Simulation summary

When Cs3GaPu2Br9 (P-3m1) is calculated with r2SCAN+rVV10, the calculated Eg^SOC is 0.00 eV.
When Sr2Ag3Sn5 (Ibam) is calculated with r²SCAN, the calculated Eg^SOC is 0.00 eV.
When BaSn4Bi2 (C2/m) is calculated with r2SCAN+rVV10, the calculated Eg^SOC is 0.00 eV.
When Sn3SbSe6 (P21/m) is calculated with HSE, the calculated Eg^SOC is 0.00 eV.